DFT results

At the DFT-PBEsol level, MgZrZn$_{2}$(110) (space group P4/mmm) (10.9 Å film) shows a surface energy of 1.35 J/m².
At the DFT-PBEsol level, Ta$_{6}$VFe(100) (space group I4/mmm) (4.5 Å film) shows a surface energy of 2.66 J/m².
At the DFT-HSE06 level, SrAu$_{5}$Ga(100) (space group I$\bar{4}$m2) (10.7 Å film) (remark: doubtful: it includes the strain energy of another functional's geometry) shows a surface energy of 0.81 J/m².
According to DFT-PBEsol, Sr$_{3}$Ga$_{4}$(100) (space group Immm) (8.6 Å film) has a surface energy of 0.83 J/m².
At the DFT-PBEsol level, BaSr$_{2}$O$_{3}$(100) (space group Immm) (7.4 Å film) shows a surface energy of 0.95 J/m².
According to optB88-vdW, MgYRh(10$\bar{1}$0) (space group P$\bar{6}$2m) (6.3 Å film) (remark: doubtful: it includes the strain energy of another functional's geometry) has a surface energy of 1.30 J/m².
At the DFT-PBEsol level, the (11-20) surface of TiTa2NbMo4 (space group R-3m) (6.8 Å film) shows a surface energy of 2.86 J/m².
According to DFT-PBEsol, Hf$_{4}$C$_{2}$AsTe(11$\bar{2}$0) (space group P$\bar{6}$m2) (3.4 Å film) has a surface energy of 1.62 J/m².
At the DFT-PBEsol level, In$_{4}$AlP$_{2}$As$_{3}$(010) (space group Cm) (6.3 Å film) shows a surface energy of 0.69 J/m².
At the DFT-PBEsol level, Ti$_{3}$MoC$_{4}$(100) (space group I4/mmm) (8.6 Å film) shows a surface energy of 1.66 J/m².
At the DFT-HSE06 level, the (10$\bar{1}$0) surface of TaAs (tantalum arsenide) (space group P6$_{3}$/mmc) (8.7 Å film) (remark: doubtful: it includes the strain energy of another functional's geometry) shows a surface energy of 1.70 J/m².
At the DFT-r2SCAN level, Ta$_{3}$TiC$_{4}$(100) (space group I4/mmm) (4.4 Å film) shows a surface energy of 1.90 J/m².
According to DFT-PBEsol, the (0001) surface of SnTe$_{2}$ (tin ditelluride) (space group P$\bar{3}$m1) (11.3 Å film) has a surface energy of 0.19 J/m².
According to PET-OMat-S (machine-learned potential), Mn$_{4}$GaC$_{2}$As(11$\bar{2}$0) (space group P$\bar{6}$m2) (4.4 Å film) has a surface energy of 1.67 J/m².
According to r²SCAN+SOC, the (11-20) surface of InGaAs2 (space group R-3m) (7.7 Å film) (remark: doubtful: it includes the strain energy of another functional's geometry) has a surface energy of 0.44 J/m².
At the DFT-PBEsol level, ordered Hg$_{0.5}$Zn$_{0.5}$O(110) (space group I$\bar{4}$2d) (7.0 Å film) shows a surface energy of 0.51 J/m².